Calculated properties

pristine hexagonal La$_{2}$O$_{3}$(0001), N atom (bonded to 2 C and Si, and to La of the surface; one of 2 alike) of intact adsorbed SiMe2(NMe2)2, coverage 0.83 per nm² / r2SCAN ΔSCF on r2SCAN+rVV10 geometries (remark: its lab check passed, but had no case like this; a little less sure, as it converged slowly) / binding energy E$_{b}$ of the nitrogen 1s level with respect to the vacuum level of the surface without adsorbates (calibrated to one measured line) 402.03 eV
α-cristobalite SiO2(101) with 2.4 OSiMe3 and 2.4 OH per nm², N atom (in a molecule with no bond to the surface; bonded to 2 N; accepting an H bond from O) of intact adsorbed benzotriazole, coverage 0.61 per nm² / r2SCAN ΔSCF on r2SCAN+rVV10 geometries (remark: its lab check passed, but had no case like this; one of several forms of this termination) / binding energy E$_{b}$ of the nitrogen 1s level with respect to the vacuum level of the surface without adsorbates (calibrated to one measured line) 405.57 eV
clean (10-10) surface of GaN, surface N atom (bonded to H and 3 Ga; level with the adsorbate-free surface's top heavy atom) beside reacted iPrOH (split into C3H7O (on Ga) and H (on N)), coverage 1.01 per nm² / r2SCAN ΔSCF on r2SCAN+rVV10 geometries (remark: its lab check passed, but had no case like this; other products may be lower) / binding energy E$_{b}$ of the nitrogen 1s level with respect to the vacuum level of the surface without adsorbates (calibrated to one measured line) 402.56 eV / ΔBE(N 1s) vs. the substrate peak 0.77 eV / initial-state part of BE(N 1s) − BE(substrate N 1s) 0.03 eV / final-state component of the N 1s CLS (referenced to the substrate line) 0.74 eV
TiO$_{2}$(101) (anatase, clean surface), N atom (bonded to 2 C and Si) of intact adsorbed SiH3(NiPr2), coverage 0.86 per nm² / PBEsol ΔSCF on r2SCAN+rVV10 geometries (remark: its lab check passed, but had no case like this) / binding energy E$_{b}$ of the nitrogen 1s level with respect to the vacuum level of the surface without adsorbates (calibrated to one measured line) 403.62 eV
bare Cu(111), N atom (bonded to H and 2 C, and to Cu of the surface) of intact adsorbed HNEtMe, coverage 1.14 per nm² / PBEsol ΔSCF on r2SCAN+rVV10 geometries (remark: its lab check passed, but had no case like this) / N 1s core-level binding energy (CLBE, Fermi-level reference, aligned to one measured peak) 399.69 eV
clean c-TaN(100) with a distorted structure, N atom (bonded to 3 Si, and to Ta of the surface) of intact adsorbed trisilylamine, coverage 0.65 per nm² / RPBE ΔSCF on r2SCAN+rVV10 geometries (remark: its lab check passed, but had no case like this; the thin slab distorts; the surface is metastable, as it has a lower form; the slab is probably too thin, so it may be 0.4 eV off; at best metastable, as a reacted form is lower; a bond of the surface opens) / N 1s core-level binding energy (CLBE, Fermi-level reference, aligned to one measured peak) 398.47 eV / ΔBE(N 1s) vs. the substrate peak 0.02 eV
β-Si3N4(0001) with 6.0 NH2 and 6.0 NH per nm², N atom (in C2H10N3Si; bonded to H, N and Si) of the adsorbed product of the step N-SiH(NMe2)2* + N2H4 → N-SiH(NMe2)(NHNH2)* + HNMe2 (earlier: SiH(NMe2)3 binds at N-H and loses NMe2 as HNMe2), coverage 0.67 per nm² / PBEsol ΔSCF on r2SCAN+rVV10 geometries (remark: its lab check passed, but had no case like this; the product may have lower forms) / binding energy E$_{b}$ of the nitrogen 1s level with respect to the vacuum level of the surface without adsorbates (calibrated to one measured line) 403.27 eV / ΔBE(N 1s) vs. the substrate peak 2.72 eV
hydroxylated monoclinic HfO$_{2}$ (-111) facet with 2.3 terminal OH and 2.3 μ-OH groups per nm², N atom (bonded to 2 H and C, and to Hf of the surface; donating an H bond to O) of intact adsorbed MeNH2, coverage 0.76 per nm² / PBEsol ΔSCF on r2SCAN+rVV10 geometries (remark: its lab check passed, but had no case like this) / binding energy E$_{b}$ of the nitrogen 1s level with respect to the vacuum level of the surface without adsorbates (calibrated to one measured line) 404.69 eV
amorphous HfO2 between TiN(001) electrodes, N atom (bonded to 6 Ti at 1.97 to 2.46 Å; 2.1 Å from the defect's centre; 4.0 Å into the electrode from the electrode's other outer plane) at interstitial O (3.2 Å into the electrode from the electrode's outer plane) in a stack / PBEsol ΔSCF on r2SCAN geometries (remark: atoms' shifts narrowly missed their lab check; one small model of the interface; the stack has a lower, rebuilt form) / N 1s XPS peak position in binding energy (E$_{F}$ = 0, calibrated to one measured peak) 396.66 eV / N 1s XPS chemical shift from the mean line of the electrode interior in the defect-free stack -0.70 eV / N 1s initial-state shift with respect to the average binding energy in the electrode interior of the defect-free stack -0.44 eV / ΔE$_{B}$(N 1s), final-state component, with zero at the mean line inside the electrode of the defect-free stack -0.26 eV
TiN(111), with a full layer of NH in the places of the next N, surface N atom (bonded to 3 Ti, and to Si of the adsorbate; 0.1 Å above the adsorbate-free surface's top heavy atom) beside the adsorbed product of the step N-H* + SiH2(NEt2)2 → N-SiH2(NEt2)* + HNEt2, coverage 1.08 per nm² / RPBE ΔSCF on r2SCAN+rVV10 geometries (remark: its lab check passed, but had no case like this; an idealized termination; the product may have lower forms) / N 1s core-level binding energy (CLBE, Fermi-level reference, aligned to one measured peak) 396.39 eV / ΔBE(N 1s) vs. the substrate peak -0.82 eV
Si(100)-(2×1), with one OH and one H on each dimer, and every OH on the same side of the row, N atom (in a molecule with no bond to the surface; bonded to 2 H and C; accepting an H bond from O, donating an H bond to O) of intact adsorbed BuNH2, coverage 0.85 per nm² / HSE06 ΔSCF on r2SCAN+rVV10 geometries (remark: the surface is metastable, as it has a lower form) / binding energy E$_{b}$ of the nitrogen 1s level with respect to the vacuum level of the surface without adsorbates (calibrated to one measured line) 403.67 eV
clean Mo(110), N atom (in C3H11AlN; bonded to 3 C and Al) of reacted AlH3(NMe3) (split into C3H11AlN (on Mo) and H (on Mo)), coverage 0.89 per nm² / r2SCAN ΔSCF on r2SCAN+rVV10 geometries (remark: its lab check passed, but had no case like this; other products may be lower; the hole is probably overscreened in this small cell) / N 1s core-level binding energy (CLBE, Fermi-level reference, aligned to one measured peak) 402.12 eV
amorphous InGaZnO4 with 6.9 OH per nm², N atom (in C4H12N2Zr; bonded to 2 C and Zr, and to Ga of the surface) of the adsorbed product of the step O-H* + O-Zr(NMe2)3* → (O)2Zr(NMe2)2* + HNMe2 (earlier: Zr(NMe2)4 binds at O-H and loses NMe2 as HNMe2), coverage 0.86 per nm² / PBEsol ΔSCF on r2SCAN+rVV10 geometries (remark: its lab check passed, but had no case like this; one small patch, and a learned potential made the glass; the surface is metastable, as it has a lower form; the product may have lower forms) / binding energy E$_{b}$ of the nitrogen 1s level with respect to the vacuum level of the surface without adsorbates (calibrated to one measured line) 403.27 eV
clean Ir(111), N atom (in a molecule with no bond to the surface; bonded to 2 C and Si) of intact adsorbed SiH3(NiPr2), coverage 0.98 per nm² / PBEsol ΔSCF on r2SCAN+rVV10 geometries (remark: its lab check passed, but had no case like this; at best metastable, as a reacted form is lower) / N 1s core-level binding energy (CLBE, Fermi-level reference, aligned to one measured peak) 397.50 eV
H-covered Ru(0001) (θ = 1 ML, fcc sites), N atom (in a molecule with no bond to the surface; bonded to 2 C and Hf; one of 3 alike) of intact adsorbed HfCp(NMe2)3, coverage 0.99 per nm² / r2SCAN ΔSCF on r2SCAN+rVV10 geometries (remark: its lab check passed, but had no case like this; at best metastable, as a reacted form is lower) / N 1s core-level binding energy (CLBE, Fermi-level reference, aligned to one measured peak) 397.24 eV
hydroxylated α-Al2O3(1-102), with 4.1 terminal OH and 4.1 bridging OH per nm², N atom (bonded to 2 C, and to Al of the surface) of intact adsorbed pyridine, coverage 0.82 per nm² / PBEsol ΔSCF on r2SCAN+rVV10 geometries / binding energy E$_{b}$ of the nitrogen 1s level with respect to the vacuum level of the surface without adsorbates (calibrated to one measured line) 404.67 eV
hydroxylated monoclinic ZrO2(001), with 7.5 bridging OH per nm², N atom (in C12H29N3Ta; bonded to C and Ta) of the adsorbed product of the step O-H* + Ta(NtBu)(NEt2)3 → O-Ta(NtBu)(NEt2)2* + HNEt2, coverage 0.93 per nm² / PBEsol ΔSCF on r2SCAN+rVV10 geometries (remark: its lab check passed, but had no case like this; the product may have lower forms) / binding energy E$_{b}$ of the nitrogen 1s level with respect to the vacuum level of the surface without adsorbates (calibrated to one measured line) 401.49 eV
clean Ge(100)-p(2×2) with buckled dimers, N atom (in C4H13N2Si; bonded to 2 C and Si) of the adsorbed product of the step SiH(NMe2)3 → SiH(NMe2)2* + NMe2*, coverage 0.78 per nm² / HSE06 ΔSCF on r2SCAN+rVV10 geometries (remark: its lab check passed, but had no case like this; the product may have lower forms) / binding energy E$_{b}$ of the nitrogen 1s level with respect to the vacuum level of the surface without adsorbates (calibrated to one measured line) 403.96 eV
o-phase Hf$_{0.5}$Zr$_{0.5}$O$_{2}$ MIM stack with TiN(111) as both electrodes, N atom (bonded to 4 Ti at 1.85 to 2.42 Å; 2.2 Å from the defect's centre; 0.4 Å into the electrode from the electrode's outer plane that the polarization points towards) at interstitial O (2.6 Å into the electrode from the electrode's outer plane that the polarization points towards) in a stack / PBEsol ΔSCF on r2SCAN geometries (remark: atoms' shifts narrowly missed their lab check; one small model of the interface; a lower structure may be missing; the stack's own moments are left out) / N 1s XPS peak position in binding energy (E$_{F}$ = 0, calibrated to one measured peak) 396.57 eV / N 1s XPS chemical shift from the mean line of the electrode interior in the defect-free stack -0.74 eV / N 1s initial-state shift with respect to the average binding energy in the electrode interior of the defect-free stack -0.55 eV / ΔE$_{B}$(N 1s), final-state component, with zero at the mean line inside the electrode of the defect-free stack -0.19 eV
bare AlN(10-10), surface N atom (bonded to N and 4 Al; 0.9 Å below the adsorbate-free surface's top heavy atom) beside reacted F2 (split into 2 × F (on Al)), coverage 1.08 per nm² / PBEsol ΔSCF on r2SCAN+rVV10 geometries (remark: its lab check passed, but had no case like this; other products may be lower) / binding energy E$_{b}$ of the nitrogen 1s level with respect to the vacuum level of the surface without adsorbates (calibrated to one measured line) 402.30 eV / ΔBE(N 1s) vs. the substrate peak 0.95 eV
clean (110) surface of GaAs, N atom (bonded to 2 C and Ti, and to Ga of the surface; one of 2 alike) of intact adsorbed Ti(NMe2)4, coverage 0.74 per nm² / PBEsol ΔSCF on r2SCAN+rVV10 geometries (remark: its lab check passed, but had no case like this) / binding energy E$_{b}$ of the nitrogen 1s level with respect to the vacuum level of the surface without adsorbates (calibrated to one measured line) 403.74 eV
amorphous InGaZn$_{4}$O$_{7}$ with an amorphous HfO$_{2}$ overlayer, added N atom (bonded to 1 Ga at 1.87 Å, 2 Zn at 1.97 to 2.04 Å and 1 Hf at 2.08 Å; 0.9 Å into the amorphous InGaZn4O7 from the interface) at an O vacancy with added N (charge -1; 0.9 Å into the amorphous InGaZn4O7 from the interface) in a stack / r2SCAN ΔSCF on HSE06 geometries (remark: atoms' shifts narrowly missed their lab check; one small model of the interface) / N 1s core-level binding energy referenced to the a-InGaZn$_{4}$O$_{7}$ VBM (calibrated against one experimental line) 394.32 eV
clean Pt(111), N atom (bonded to 2 C and Hf, and to Pt of the surface; one of 3 alike) of intact adsorbed HfCp(NMe2)3, coverage 0.94 per nm² / PBEsol ΔSCF on r2SCAN+rVV10 geometries (remark: its lab check passed, but had no case like this) / N 1s core-level binding energy (CLBE, Fermi-level reference, aligned to one measured peak) 398.92 eV
amorphous Ta2O5 with 4.7 OH per nm², N atom (in C9H24N3Zr; bonded to 2 C and Zr; N-C 1.45 Å, N-Zr 2.03 Å; one of 2 alike) of the adsorbed product of the step O-H* + Zr(NEtMe)4 → O-Zr(NEtMe)3* + HNEtMe, coverage 0.79 per nm² / r2SCAN ΔSCF on r2SCAN+rVV10 geometries (remark: its lab check passed, but had no case like this; one small patch, and a learned potential made the glass; the surface is metastable, as it has a lower form; the product may have lower forms) / binding energy E$_{b}$ of the nitrogen 1s level with respect to the vacuum level of the surface without adsorbates (calibrated to one measured line) 402.32 eV